First-principles data

Compound, System, Method, Remark, Nearest-neighbour distance from the molecule's Mo to inhibitor F [angstrom], "Δz of the precursor's Mo from the undisturbed layer's top heavy atom, positive above it [angstrom]", q_Bader of the adsorbed molecule [e]
"amorphous Si3N4, surface groups: 4.3 NH2/nm² + 4.3 NH/nm²", "MoCl5 adsorbed on a full inhibitor layer of CF3C2H4SH (bound by CF3C2H4SH + NH2* → C3H4SF3* + NH3; 3.4 per nm²), supercell area of 1.16 nm²", r2SCAN+rVV10, one patch of a glass that a learned potential made; the slab has a lower form, 3.01, 0.5, 0.01